Simulation summary

- PbCd2ZnF8 (P2/m): r2SCAN average QTAIM charge of Pb 1.63 e, average QTAIM charge of Cd 1.51 e, average QTAIM charge of Zn 1.53 e, average QTAIM charge of F -0.77 e